DFT results

[r2SCAN meta-GGA] Ag2AlAsS4 (P1) (remark: signs depend on the cell's orientation): nonlinear optical coefficient d11 = -6.44 pm/V, nonlinear optical coefficient d16 = 4.99 pm/V, nonlinear optical coefficient d33 = 4.33 pm/V, nonlinear optical coefficient d13 = 1.33 pm/V
[r2SCAN meta-GGA] Ba2Cu3O5 (Cmmm), at 600 K: lattice thermal conductivity = 2.5 W m-1 K-1, lattice thermal conductivity without isotope scattering = 2.5 W m-1 K-1, lattice thermal conductivity at a grain size of 100 nm = 2.0 W m-1 K-1, thermal diffusivity of the lattice = 0.95 mm²/s, isochoric heat capacity Cv = 2.66 MJ/(m³ K), specific-heat-weighted anharmonic phonon linewidth in percent of frequency = 6.5
[r2SCAN meta-GGA] monoclinic Ag2HgGeTeS3 (Cm): temperature coefficient of the valence band edge at 300 K (fixed lattice) = 0.08 meV/K, zero-point renormalization of the valence band maximum at fixed lattice parameters = 30 meV, VBM renormalization at 300 K without thermal expansion = 42 meV
[r2SCAN+rVV10] Ba2Ti3S8 (C2/m) (remark: without LO-TO splitting): maximum zone-center phonon frequency (no LO-TO splitting) = 365 1/cm
[r2SCAN meta-GGA] monoclinic Sr3Zn2P4 (C2/m) (remark: may be too low, without LO-TO splitting): ω_max = 421 1/cm
[HSE06 hybrid DFT] PbFCl-type NdSeF, n-type carriers: Seebeck coefficient at 900 K and a carrier concentration of 1e+18 cm⁻³ = -524 uV/K, Seebeck coefficient at 900 K and a carrier concentration of 1e+19 cm⁻³ = -328 uV/K, Seebeck coefficient at 900 K and a carrier concentration of 1e+20 cm⁻³ = -147 uV/K
[r2SCAN meta-GGA] hexagonal Fe3GaGe2 (P6/mmm): vib. free energy (50 K) = 37 meV atom⁻¹, vib. free energy (100 K) = 35 meV atom⁻¹, vib. free energy (200 K) = 20 meV atom⁻¹, vib. free energy (298 K) = -5 meV atom⁻¹, vib. free energy (600 K) = -124 meV atom⁻¹, vib. free energy (1000 K) = -340 meV atom⁻¹
[r2SCAN+SOC] monoclinic Cu2CdSiSe3S (Cm) (remark: The undoped crystal's own electrons and holes change the coefficient by 10 μV/K or more up to 10¹⁸ per cm³ at 900 K, and the second set's often at heavier doping and lower temperature too. Those values hang on the gap, and on giving electrons and holes the same relaxation time. r2SCAN usually makes a gap too narrow. HSE06 gives these bands a gap of 1.64 eV): σ/τ in the direction of maximum conductivity at zero doping and T = 600 K = 0.0010 ×10¹⁸ per Ω m s, σ/τ in the direction of maximum conductivity at zero doping and T = 900 K = 0.036 ×10¹⁸ per Ω m s, undoped σ/τ along the second-best conducting axis at 600 K = 0.00094 ×10¹⁸ per Ω m s, undoped σ/τ along the second-best conducting axis at 900 K = 0.035 ×10¹⁸ per Ω m s, undoped σ/τ along the least conducting axis at 600 K = 0.00085 ×10¹⁸ per Ω m s, undoped σ/τ along the least conducting axis at 900 K = 0.031 ×10¹⁸ per Ω m s
[r2SCAN and HSE06] trigonal SrRuTaO6 (P312): largest longitudinal component of the piezoelectric stress tensor in any direction = 0.40 C/m², maximum longitudinal piezoelectric strain coefficient = 4.2 pC/N, largest shear piezoelectric strain coefficient = 9.2 pC/N, magnitude of d_h = 0.0 pC/N, maximum g_33 over all directions = 19.2 mV m/N, highest thickness coupling coefficient k_t² = 0.3 %
[r2SCAN meta-GGA] orthorhombic TbCuB5O10 (Ibam), evaluated at temperature T = 300 K: lattice thermal conductivity along the a axis within a single 100 nm grain = 2.1 W m-1 K-1, grain-interior phonon thermal conductivity parallel to b at 100 nm grain size = 3.8 W m-1 K-1, lattice thermal conductivity along the c axis within a single 100 nm grain = 6.5 W m-1 K-1
[r2SCAN meta-GGA] ABW-type LiZnPO4·H2O: rms displacement u_rms of O along [100] at T = 298 K = 0.133 Å, rms displacement of O along the b axis at 298 K = 0.133 Å, u_rms,∥c(O, 298 K) = 0.147 Å
[r2SCAN meta-GGA] triclinic Cd2B2O5 (P-1): rms displacement u_rms of Cd along [100] at T = 298 K = 0.088 Å, rms displacement of Cd along the b axis at 298 K = 0.098 Å, u_rms,∥c(Cd, 298 K) = 0.092 Å, rms displacement u_rms of B along [100] at T = 298 K = 0.095 Å, rms displacement of B along the b axis at 298 K = 0.085 Å, u_rms,∥c(B, 298 K) = 0.089 Å
[HSE06+SOC] monoclinic GeTa2O6 (Cc), n-type carriers: Seebeck coefficient at 300 K and a carrier concentration of 1e+18 cm⁻³ = -697 uV/K, Seebeck coefficient at 300 K and a carrier concentration of 1e+19 cm⁻³ = -499 uV/K, Seebeck coefficient at 300 K and a carrier concentration of 1e+20 cm⁻³ = -303 uV/K, Seebeck coefficient at 300 K and a carrier concentration of 1e+21 cm⁻³ = -118 uV/K
[HSE06 hybrid DFT] orthorhombic LiB6C (Amm2): optical dielectric constant = 6.74, refr. index = 2.60, n_max − n_min = 0.422, electronic zero-frequency reflectivity R(0) = 0.197, electronic polarizability = 9.31 Å³ per formula unit
[r2SCAN+rVV10] trigonal BaTaNbS6 (P3): vib. free energy (50 K) = 36 meV atom⁻¹, vib. free energy (100 K) = 31 meV atom⁻¹, vib. free energy (200 K) = 11 meV atom⁻¹, vib. free energy (298 K) = -19 meV atom⁻¹, vib. free energy (600 K) = -152 meV atom⁻¹, vib. free energy (1000 K) = -387 meV atom⁻¹
[r2SCAN meta-GGA] tetragonal YbHCl (P4/nmm): cell volume per atom = 16.2 A^3/atom
[HSE06+SOC] trigonal Ca4V2O9 (P-3c1), holes (remark: The holes are so heavy that they may hop rather than move in bands, which the calculation assumes): Seebeck coefficient at 600 K and a carrier concentration of 1e+18 cm⁻³ = 868 uV/K, Seebeck coefficient at 600 K and a carrier concentration of 1e+19 cm⁻³ = 670 uV/K, Seebeck coefficient at 600 K and a carrier concentration of 1e+20 cm⁻³ = 471 uV/K, Seebeck coefficient at 600 K and a carrier concentration of 1e+21 cm⁻³ = 271 uV/K
[r2SCAN+U and HSE06] rhombohedral FeIn(BO3)2 (R-3): static dielectric constant κ = 10.9
[r2SCAN+SOC] monoclinic LiOH·H2O (C2/m), n-type carriers: Seebeck coefficient at 600 K and a carrier concentration of 1e+18 cm⁻³ = -509 uV/K, Seebeck coefficient at 600 K and a carrier concentration of 1e+19 cm⁻³ = -313 uV/K, Seebeck coefficient at 600 K and a carrier concentration of 1e+20 cm⁻³ = -135 uV/K
[HSE06+SOC] monoclinic Bi3SbS6 (P21/m), n-type carriers: largest ratio of power factor to scattering time at 300 K = 5.6 ×10¹⁰ W/(m K² s), largest ratio of power factor to scattering time at 600 K = 10 ×10¹⁰ W/(m K² s), largest ratio of power factor to scattering time at 900 K = 14 ×10¹⁰ W/(m K² s)
[r2SCAN+SOC] low-temperature monoclinic BaBiO3 (P21/c) (remark: The undoped crystal's own electrons and holes change the coefficient by 10 μV/K or more up to 10¹⁸ per cm³ at 300 K, up to 10²⁰ at 600 K and up to 10²⁰ at 900 K, and the second set's often at heavier doping and lower temperature too. Those values, of which some even have their sign reversed, hang on the gap, and on giving electrons and holes the same relaxation time. r2SCAN usually makes a gap too narrow. HSE06 gives these bands a gap of 0.60 eV): undoped electrical conductivity over relaxation time at 300 K = 0.044 ×10¹⁸ per Ω m s, undoped electrical conductivity over relaxation time at 600 K = 1.1 ×10¹⁸ per Ω m s, undoped electrical conductivity over relaxation time at 900 K = 4.0 ×10¹⁸ per Ω m s
[r2SCAN+U] triclinic Cs3MnO3 (P-1): rms atomic displacement of cesium per Cartesian direction at 298 K = 0.142 Å, rms atomic displacement of manganese per Cartesian direction at 298 K = 0.110 Å, rms atomic displacement of oxygen per Cartesian direction at 298 K = 0.141 Å
[r2SCAN+SOC] orthorhombic MnAlSi (Pnma), holes (remark: The undoped crystal's own electrons and holes change the coefficient by 10 μV/K or more up to 10¹⁸ per cm³ at 600 K and up to 10¹⁹ at 900 K, and the second set's often at heavier doping and lower temperature too. Those values, of which some even have their sign reversed, hang on the gap, and on giving electrons and holes the same relaxation time): Seebeck coefficient at 300 K and a carrier concentration of 1e+18 cm⁻³ = 634 uV/K, Seebeck coefficient at 300 K and a carrier concentration of 1e+19 cm⁻³ = 436 uV/K, Seebeck coefficient at 300 K and a carrier concentration of 1e+20 cm⁻³ = 239 uV/K, Seebeck coefficient at 300 K and a carrier concentration of 1e+21 cm⁻³ = 62 uV/K
[PBEsol+SOC] hexagonal LuPtIn (P-62m): intrinsic resistivity at 300 K = 44.0 μΩ·cm
[r2SCAN meta-GGA] Cs4CaMg3F12 (R-3m): frequency ω of the strongest infrared-active mode = 440 1/cm, I_IR of the strongest band = 1660 km/mol, total infrared absorption intensity = 4563 km/mol, max. polar LO freq. = 550 1/cm
[r2SCAN+SOC] trigonal Bi4SnS7 (P-3m1) (remark: The undoped crystal's own electrons and holes change the coefficient by 10 μV/K or more up to 10¹⁸ per cm³ at 300 K, up to 10²⁰ at 600 K and up to 10²⁰ at 900 K, and the second set's often at heavier doping and lower temperature too. Those values, of which some even have their sign reversed, hang on the gap, and on giving electrons and holes the same relaxation time. r2SCAN usually makes a gap too narrow. HSE06 gives these bands a gap of 0.50 eV): undoped electrical conductivity over relaxation time at 300 K = 0.026 ×10¹⁸ per Ω m s, undoped electrical conductivity over relaxation time at 600 K = 0.75 ×10¹⁸ per Ω m s, undoped electrical conductivity over relaxation time at 900 K = 2.3 ×10¹⁸ per Ω m s
[HSE06+SOC] triclinic Rb2UO2Cl4·2H2O (P-1), n-type carriers (remark: The electrons are so heavy that they may hop rather than move in bands, which the calculation assumes): Seebeck coefficient at 900 K and a carrier concentration of 1e+18 cm⁻³ = -770 uV/K, Seebeck coefficient at 900 K and a carrier concentration of 1e+19 cm⁻³ = -571 uV/K, Seebeck coefficient at 900 K and a carrier concentration of 1e+20 cm⁻³ = -372 uV/K, Seebeck coefficient at 900 K and a carrier concentration of 1e+21 cm⁻³ = -164 uV/K
[r2SCAN meta-GGA] tetragonal BaPr2CuO5 (P4/mbm): average self-force constant of Ba = 79 N/m, average self-force constant of Pr = 223 N/m, average self-force constant of Cu = 247 N/m, average self-force constant of O = 138 N/m
[r2SCAN and HSE06] rhombohedral In6IrO12 (R-3): static dielectric constant κ = 23.8
[r2SCAN meta-GGA] stannite Cu2ZnGeSe4 (I-42m), evaluated at temperature T = 300 K: lattice thermal conductivity = 7.0 W m-1 K-1, lattice thermal conductivity without isotope scattering = 7.1 W m-1 K-1, lattice thermal conductivity at a grain size of 100 nm = 3.0 W m-1 K-1, thermal diffusivity of the lattice = 3.9 mm²/s, isochoric heat capacity Cv = 1.81 MJ/(m³ K), specific-heat-weighted anharmonic phonon linewidth in percent of frequency = 2.3; vs measured: Cu2ZnGeSe4 (phase not stated): thermal conductivity 3.21 W/(m K) (300 K)
[r2SCAN and r2SCAN+rVV10] NbSe2Cl2 (P-1): optical dielectric constant = 5.67, ε_ion = 1.35, refr. index = 2.38, n_max − n_min = 0.391, electronic zero-frequency reflectivity R(0) = 0.167, electronic polarizability = 17.3 Å³ per formula unit
[r2SCAN meta-GGA] monoclinic Y2Bi2O7 (Cm) (remark: signs depend on the cell's orientation): nonlinear optical coefficient d13 = 7.95 pm/V, nonlinear optical coefficient d12 = 6.94 pm/V, nonlinear optical coefficient d11 = 6.22 pm/V, nonlinear optical coefficient d32 = -3.43 pm/V, nonlinear optical coefficient d33 = -2.46 pm/V, nonlinear optical coefficient d31 = -2.43 pm/V